Within MEAM (force field), FeCo2 [C2/m] (+1.5% uniaxial strain along [001]) is found to have a volume of 11 Å³/atom.
In3Sn [Cmmm] (+1.5% (010) biaxial strain) was studied in DFT-r2SCAN, where its volume equals 27 Å³/atom.
Within DFT-PBEsol, Pb5S3Te2 [R-3m] (+0.8% (0001) biaxial strain) is found to have a volume of 29 Å³/atom.
Within DFT-PBE, Ni2InBi [P4mm] (under 8 GPa pressure) is found to have a volume of 17 Å³/atom.